DFT results

Crystal & System & Method & Remark & Result \\
\hline
α-cristobalite SiO2(101) with 4.9 single silanols per nm² & band of the bend of CH bonded to two C and Hf (mixed with the C-C stretch of CH bonded to two C and Hf; the highest in wavenumber of 6 such; 2 modes per cell) at the reacting site after the step O-Hf(C5H5)(NMe2)2* → O-HfH(C5H5)(NMe2)* + MeN=CH2 (earlier: HfCp(NMe2)3 binds at O-H and loses NMe2 as HNMe2), 1.6 nm² cell & DFT-PBEsol & not checked against measurements; the product may have lower forms; rough, from few k-points & infrared intensity (per cell, summed over both in-plane directions) 15 km/mol \\
Si(001)-(2×1):H surface & band of the antisymmetric B-H stretch of BH2 bonded to two Si (one mode per cell) at the reacting site after the step BH3(g) + H* → BH2* + H2(g) (at a surface Si atom), 2.4 nm² cell & DFT-PBEsol & not checked against measurements; the product may have lower forms & infrared intensity (per cell, field normal to the surface) 0.0 km/mol \\
β-Si3N4(0001) with 6.0 NH2 and 6.0 NH per nm² & band of the antisymmetric deformation of CH3 bonded to N (4 modes per cell) at the reacting site after the step N-H* + SiMe3(NMe2) → N-SiMe2(NMe2)* + CH4, 1.5 nm² cell & DFT-PBEsol & not checked against measurements; the product may have lower forms; rough, from few k-points & infrared intensity (per cell, summed over both in-plane directions) 31 km/mol \\
hydroxylated α-Al$_{2}$O$_{3}$(0001) surface with 15.3 bridging OH groups per nm² & band of the O-H stretch of OH bonded to two Al (the lower in wavenumber of 2 such; one mode per cell) at the reacting site before the step O-H* + SiMe2(NMe2)2 → O-SiMe2(NMe2)* + HNMe2, 1.4 nm² cell & DFT-PBEsol & not checked against measurements & infrared intensity (per cell, field normal to the surface) 6.8 km/mol \\
hydroxylated monoclinic HfO2(-111), with 2.3 terminal OH and 2.3 bridging OH per nm² & band of the rock of CH3 bonded to Si (mixed with the bend of OH bonded to two Hf; antisymmetric Si-C stretch of CH3 bonded to Si; the 2nd highest in wavenumber of 3 such; 2 modes per cell) at the reacting site after the step O-H* + SiMe3Cl → O-SiMe3* + HCl, 1.3 nm² cell & DFT-PBEsol & not checked against measurements; the product may have lower forms; rough, from few k-points & infrared intensity (per cell, summed over both in-plane directions) 46 km/mol \\
Ge(100)-(2×1) with 0.5 ML OH and 0.5 ML H (one of each on every dimer, OH all on one side of the row) & band of the Ge-H stretch of GeH bonded to three Ge (one mode per cell) at the reacting site before the step O-H* + MoO2Cl2 → O-MoO2Cl* + HCl, 1.3 nm² cell & rev-vdW-DF2 & not checked against measurements & infrared intensity (per cell, field normal to the surface) 18 km/mol \\
AlN(10-10), with one NH2 on each top Al and one H on each top N & band of the Mo-O stretch of O bonded to Mo (mixed with the twist of NH2 bonded to Al and Mo; bend of NH bonded to three Al; the lower in wavenumber of 2 such; one mode per cell) at the reacting site after the step N-H* + MoO2Cl2 → N-MoO2Cl* + HCl, 0.9 nm² cell & r²SCAN+rVV10 & not checked against measurements; the product may have lower forms & infrared intensity (per cell, field normal to the surface) 25 km/mol \\
bare Mo(110) & band of the up-and-down vibration of H bonded to three Mo (mixed with the in-plane vibration of H bonded to three Mo; one mode per cell) at the reacting site after the step EtSH → SEt* + H* (EtSH dissociates at a bond to H), 1.1 nm² cell & DFT-PBEsol & not checked against measurements; the product may have lower forms & infrared intensity (per cell, field normal to the surface) 0.2 km/mol \\